{"formula": "GaCdCuTe3", "sg": "Cm, No. 8", "xc": "DFT-HSE06", "cell volume per atom [Å^3/atom]": 30}
{"formula": "Ga3CuAs2Se2(001) surface", "sg": "P-4m2, No. 115", "xc": "r2SCAN+rVV10", "surface energy γ [J m⁻²]": 0.5}
{"formula": "ordered AlSe0.5S0.5", "sg": "P3m1, No. 156", "xc": "rev-vdW-DF2", "E_form [eV/atom]": -0.6}
{"formula": "K3TlTe2O6", "sg": "P-3, No. 147", "xc": "DFT-HSE06", "calculated min. direct gap [eV]": 4.27, "calculated electronic band gap Eg with SOC included [eV]": 3.61, "mass density [g/cm3]": 4.40, "E_hull (compound itself excluded from the hull) [meV/atom]": 24}
{"formula": "ordered GaSb0.5As0.5", "sg": "I-42d, No. 122", "xc": "DFT-r2SCAN", "G-modulus [GPa]": 40, "tensile modulus [GPa]": 100}
{"formula": "tetradymite (Bi2Te2S)", "sg": "R-3m", "xc": "DFT-r2SCAN", "splitting between the spin-up and spin-down conduction band minima [eV]": 0.00, "vertical energy gap from the conduction band edge to the next band up [eV]": 0.70, "minimum VB1–VB2 splitting over states near the VBM [eV]": 0.79, "mh* along the lightest direction [m0]": 0.16, "effective hole mass mh* along the direction of largest mass [m0]": 0.20, "energy separation between the VBM and the opposite-spin valence band edge [eV]": 0.00}
{"formula": "CoLaGeN(001) surface", "sg": "P4/nmm, No. 129", "xc": "PET-MAD, on structures that it relaxed and DFT didn't", "remark": "on the La side of (001), next to La and N", "activation energy for dissociative chemisorption of H2(g) (ML potential energies and geometries) [eV]": 0.194, "energy of the H2 dissociation transition state, optimised and evaluated with a machine-learned interatomic potential [eV]": 0.19, "H2 dissociation final-state energy EFS (adjacent fragments, ML potential energies and geometries) [eV]": -0.77}
{"formula": "Pb2Sb2Te5", "sg": "P-3m1, No. 164", "xc": "r2SCAN+rVV10", "elongation of the equilibrium morphology": 1, "particle flatness (Wulff model)": 2.3, "fraction of the Wulff shape covered by the predominant {hkl} family [%]": 52, "Wulff-averaged surface energy [J m⁻²]": 0.28, "nanoparticle formation energy (size 5 nm) [eV/atom]": -0.192, "particle sphericity from the Wulff construction": 0.80}